Simulation summary

Within DFT (r2SCAN), the V(Ge)^{0} defect in alpha-GeTe [R3m] (32-atom cell, Ge-rich) (remark: doubtful: it includes the strain energy of another functional's geometry) is found to have an E_form of 0.25 eV.